First-principles data

Task: estimate the HSE06 result for N on O's site next to Sc on Zr's site in monoclinic ZrO2 (P21/c) (charge -1, spin 1/2, on the O site with 4 Zr at a mean 2.21 Å, about C1 symmetry, nucleus: Sc with 6 O at 2.03 to 2.26 Å and 1 N at 2.56 Å, part of the defect, 2.56 Å from the atom with the most spin) (remark: transition-metal guests' couplings missed their lab check; this charge is never the stable one).
Answer: principal ⁴⁵Sc hyperfine value (smallest in size) -6.86 MHz, principal ⁴⁵Sc hyperfine value (middle in size) -7.12 MHz, principal ⁴⁵Sc hyperfine value (largest in size) 9.52 MHz and core-polarization part of the isotropic ⁴⁵Sc hyperfine coupling -1.93 MHz